DFT results

When tetragonal Ni₈Ga (I4/mmm, tetragonal) is calculated with PBEsol, the transverse speed of sound in a polycrystal is 3.187 km/s and the elastic Debye temperature is 482.8 K.
When orthorhombic ScZr₂NbC₄ (Imma, orthorhombic) is calculated with PET-OMAD-S (machine-learned potential), the transverse speed of sound in a polycrystal is 4.884 km/s and the elastic Debye temperature is 700.9 K.
When rhombohedral Nb₂Co₃Zn₂ (R-3m, rhombohedral) (FM spin arrangement) is calculated with PBEsol, the transverse speed of sound in a polycrystal is 2.244 km/s and the elastic Debye temperature is 315.3 K.
When tetragonal BeZnSeTe (I-4m2, tetragonal) is calculated with PET-OMAD-S (machine-learned potential), the transverse speed of sound in a polycrystal is 2.487 km/s and the elastic Debye temperature is 293.2 K.
When tetragonal Pt₄Ni₄Ga (I4/mmm, tetragonal) is calculated with PBEsol, the transverse speed of sound in a polycrystal is 2.432 km/s and the elastic Debye temperature is 347.0 K.
We ran r2SCAN on triclinic InAsS₃Se (P1, triclinic) and found that its transverse speed of sound in a polycrystal is 1.701 km/s and its elastic Debye temperature is 186.9 K.
In experiments on PbI2 (CdI2 type, P-3m1), the transverse speed of sound is 1.03 km/s (298 K, Hill average of single-crystal elastic constants, Brillouin scattering) and the Debye temperature is 99.4 K (298 K, from elastic constants, Hill average of single-crystal elastic constants, Brillouin scattering). When orthorhombic plumbous iodide (Pnma, orthorhombic) is calculated with r2SCAN, the transverse speed of sound in a polycrystal is 0.859 km/s and the elastic Debye temperature is 80.20 K.
When triclinic AlPS₂Se₂ (P1, triclinic) is calculated with HSE06, the transverse speed of sound in a polycrystal is 2.240 km/s and the elastic Debye temperature is 251.8 K.
When monoclinic TaRuCu₃Pt (Cc, monoclinic) is calculated with PET-MAD-S 1.6 (machine-learned potential), the transverse speed of sound in a polycrystal is 2.518 km/s and the elastic Debye temperature is 353.2 K.
We ran PET-MAD-S 1.6 (machine-learned potential) on triclinic La₄Pd₃Rh (P-1, triclinic) (P1 atomic arrangement with 50% mixed pairs) and found that its transverse speed of sound in a polycrystal is 1.299 km/s and its elastic Debye temperature is 150.4 K.
We ran BLYP on orthorhombic CaHfN₂ (Pmmn, orthorhombic) and found that its transverse speed of sound in a polycrystal is 2.157 km/s and its elastic Debye temperature is 285.3 K.
When Fe2InN (P63/mmc) is calculated with PBEsol, the transverse speed of sound in a polycrystal is 3.093 km/s and the elastic Debye temperature is 454.5 K.
We ran PET-OMat-S (machine-learned potential) on monoclinic Mg₃Y₂Lu₂Co₂ (C2/m, monoclinic) (C2/m atomic arrangement with 75% mixed pairs) and found that its transverse speed of sound in a polycrystal is 2.067 km/s and its elastic Debye temperature is 240.0 K.
When tetragonal CrPt₄CoP (P4/mmm, tetragonal) is calculated with PBEsol (remark: doubtful), the transverse speed of sound in a polycrystal is 2.344 km/s and the elastic Debye temperature is 324.6 K.
We ran PBEsol on orthorhombic Rb₂Li₂ZrS₄ (C222, orthorhombic) and found that its transverse speed of sound in a polycrystal is 1.913 km/s and its elastic Debye temperature is 213.0 K.
When tetragonal In₄NP₂As (I-42m, tetragonal) is calculated with PET-OMat-S (machine-learned potential), the transverse speed of sound in a polycrystal is 2.449 km/s and the elastic Debye temperature is 281.5 K.
We ran r2SCAN on monoclinic SrCr₂O₅ (P2₁/m, monoclinic) and found that its transverse speed of sound in a polycrystal is 3.315 km/s and its elastic Debye temperature is 467.3 K.
When orthorhombic AsNO (I2₁2₁2₁, orthorhombic) is calculated with PBEsol, the transverse speed of sound in a polycrystal is 2.603 km/s and the elastic Debye temperature is 348.4 K.
When hexagonal Fe₃GaC₂ (P6₃/mmc, hexagonal) is calculated with PBEsol, the transverse speed of sound in a polycrystal is 3.269 km/s and the elastic Debye temperature is 513.7 K.
We ran HISS on monoclinic BaSi₄O₉ (C2, monoclinic) and found that its transverse speed of sound in a polycrystal is 3.994 km/s and its elastic Debye temperature is 595.1 K.
We ran PET-OMAD-S (machine-learned potential) on IrRhZnAl (P-43m) and found that its transverse speed of sound in a polycrystal is 2.869 km/s and its elastic Debye temperature is 403.2 K.
When trigonal Mn₂Al₂Si (P-3m1, trigonal) is calculated with PBEsol, the transverse speed of sound in a polycrystal is 3.771 km/s and the elastic Debye temperature is 522.3 K.
We ran PET-OMat-S (machine-learned potential) on hexagonal Mg₃Y₃RhCuZn (P-62m, hexagonal) and found that its transverse speed of sound in a polycrystal is 2.271 km/s and its elastic Debye temperature is 270.9 K.
When tetragonal Co₃Pd₂ (P4/mmm, tetragonal) (cell parameters taken from Co₃Ni₂) is calculated with r2SCAN, the transverse speed of sound in a polycrystal is 3.514 km/s and the elastic Debye temperature is 533.4 K.